PBEsol on HSE06 geometries gives a nitrogen dopant on an oxygen site paired with a nitrogen dopant on an oxygen site in tetragonal germanium(IV) oxide (charge +1, spin 1/2, about C1 symmetry, nucleus: Ge with 5 O at 1.87 to 1.89 Å and 1 N at 2.08 Å, 3.11 Å from the atom with the most spin) (remark: this charge is never the stable one; the isotropic part lacks core polarization) an isotropic ⁷³Ge hyperfine coupling a of -28.7 MHz and an axial ⁷³Ge hyperfine coupling b (A∥ = a + 2b) of -1.82 MHz.
RPBE ΔSCF on r2SCAN+rVV10 geometries gives a surface Co atom (bonded to 9 Co, and to C and Al of the adsorbate; 0.1 Å above the adsorbate-free surface's top heavy atom) beside intact adsorbed AlMe2Cl on bare Co(0001) surface (adsorption density 1.19 nm⁻²) (remark: its lab check passed, but had no case like this; partly dissociated, with a bond stretched by over 18%; its calibration, in a metal, may not carry over; at best metastable, as a reacted form is lower; about the mean of a spin-split line) a core-level Co 2p3/2 binding energy (from the Fermi level, calibrated to one measured line) of 778.28 eV.
r2SCAN+rVV10 predicts that the reaction O-H* + O-Ga(OH)2* → (O)2Ga(OH)* + H2O (condensation; following O-H* + GaMe3 → O-GaMe2* + CH4 and then O-GaMe2* + H2O → O-GaMe(OH)* + CH4 and then O-GaMe(OH)* + H2O → O-Ga(OH)2* + CH4; the grafted Ga is bonded to one O and one OH of the surface) on hydroxylated monoclinic HfO$_{2}$(-111) with 2.3 terminal and 2.3 bridging OH/nm² (in-plane supercell area 1.31 nm²) has a H-O distance at the transition state (a bond that the reaction forms) of 1.16 Å, a O-H distance at the transition state (a bond that the reaction breaks) of 1.35 Å, a Ga-O distance at the transition state (a bond that the reaction breaks) of 1.95 Å and a lower bound on the transition state's imaginary frequency of 943 cm-1.
r²SCAN gives N on O's site next to Zn on Sn's site in rutile SnO2 [P42/mnm] (charge +2, C1 symmetry, local vibrational mode: the highest of 2 found about its light atoms) (remark: its lab check passed, but had no case like this) an isotope shift of the harmonic wavenumber (¹⁵N in place of ¹⁴N at the defect's N) of -18.9 cm-1 and an isotope shift of the harmonic wavenumber (¹⁸O in place of ¹⁶O at an O 1.36 Å from the defect's N) of -17.1 cm-1.
HSE06 at r2SCAN's lattice gives a manganese dopant on a gallium site paired with a fluorine dopant on a nitrogen site in gallium mononitride (GaN) (charge +2, Cs symmetry, atom: the defect's F, with 3 Ga and 1 Mn as neighbours) a single-atom (Einstein) wavenumber (stiffest axis, with all other atoms held) of 241 cm-1.
HSE06 on r2SCAN geometries gives an O atom (bonded to 3 Ga; 3.90 Å from the defect) at interstitial H (charge -1; as H on metal; nearest metals Ga at 1.6 Å, Ga at 2.5 Å, Ga at 3.0 Å, Ga at 3.2 Å and Ga at 3.3 Å) in amorphous Ga2O3 (remark: such values missed their lab check; a learned potential made the glass; usually not the lowest form at this charge; includes a lasting rearrangement of the glass) a quadrupole coupling C_Q of ¹⁷O of 6.52 MHz.
G0W0@ωB97X-D3(BJ)//ωB97X-D3(BJ) predicts that gaseous TiCl4(NMe3) (name: tetrachloro(trimethylamine)titanium) (remark: not checked against measurements) has a binding energy of occupied level 1 (counted from the highest, with levels of like energy grouped) of 10.7 eV, a binding energy of occupied level 2 (counted from the highest, with levels of like energy grouped) of 10.7 eV, a binding energy of occupied level 3 (counted from the highest, with levels of like energy grouped) of 11.4 eV, a binding energy of occupied level 4 (counted from the highest, with levels of like energy grouped) of 11.9 eV, a binding energy of occupied level 5 (counted from the highest, with levels of like energy grouped) of 12.1 eV and a binding energy of occupied level 6 (counted from the highest, with levels of like energy grouped) of 12.5 eV.
r2SCAN+rVV10//rev-vdW-DF2 predicts that the reaction CH3CH2CH2CH3* → CH3CH2CH2CH2* + H* on Co/Si-terminated CoSi2(110) (remark: the same calculation in rev-vdW-DF2 missed its lab check) has an activation barrier from the adsorbed reactant of 1.03 eV and an energy of the transition state relative to the gas-phase reactant of 0.52 eV.
r2SCAN+rVV10 on rev-vdW-DF2 geometries predicts that an ordered monolayer of the amine C18H39N (R-NH2 → RNH2*, R = octadecyl) on bare rutile TiO$_{2}$(110) (2-molecule cell, 3.49 molecules/nm²) (remark: not checked against measurements; sensitive to the slab's thickness) has a reaction energy per molecule (from the uncoated surface and the gas, negative if favourable) of -2.81 eV.
PBEsol + Boltzmann transport with a constant mean free path predicts that Mg3Pt [P63cm] (r2SCAN structure) (remark: the same calculation in r2SCAN missed its lab check; may not be converged) has an ordinary weak-field Hall coefficient at 295 K (negative if electron-like) (field along a) of 0.661 ×10⁻¹⁰ m³/C, an ordinary weak-field Hall coefficient at 295 K (negative if electron-like) (field along c) of 0.115 ×10⁻¹⁰ m³/C and an ordinary weak-field Hall coefficient at 295 K (negative if electron-like) (averaged over directions) of 0.479 ×10⁻¹⁰ m³/C.
r2SCAN on HSE06 geometries gives a vanadium dopant on a silicon site paired with a scandium dopant on a silicon site in 4H-carborundum (4H polytype, charge +1, spin 1/2, on the quasi-cubic site of Si and the quasi-cubic site of Si, about C1 symmetry, nucleus: V with 4 C at 1.83 to 1.93 Å, part of the defect, 5.13 Å from the atom with the most spin) a net spin on the atom (in its Voronoi cell) of -0.006 electrons.
rev-vdW-DF2 gives the band of the antisymmetric N-H stretch of NH2 bonded to Si (the higher in wavenumber of 2 such; one mode per cell) at the reacting site after the step N-H* + MoO2Cl2 → N-MoO2Cl* + HCl on silicon (100)-(2×1) surface with one NH$_{2}$ group and one hydrogen atom per dimer and the groups lined up on one side of the row (1.2 nm² per periodic cell) (remark: not checked against measurements; the product may have lower forms) an infrared intensity (per cell, field normal to the surface) of 1.0 km/mol.